Calculated properties

ZnInS2 (space group P-3m1); r2SCAN+rVV10; density 4.69 g/cm³; energy above competing phases 86 meV/atom; cohesive energy 3.37 eV/atom
Mg2TeS (space group Pnma), (001) surface; r2SCAN; surface energy 0.4 J/m2
Zr3O2 (space group R-3c); r2SCAN; bulk modulus 189 GPa
WTcIr2 (space group Ama2); r2SCAN; calculated band gap 0.0 eV
SrRhGe3(100) (space group I4mm); RPBE; adsorption energy of O by RPBE -0.72 eV; adsorption energy of CO by RPBE -1.36 eV; adsorption energy of O less that of CO by RPBE 0.64 eV
Ti4Ag2SiC2 (space group P63/mmc); r2SCAN; formation energy -0.6 eV/atom
ZrGeSi (space group Cmcm); r2SCAN; volume 18 Å³/atom
LuAlO3 (space group Pnma); PBEsol; volume 10 Å³/atom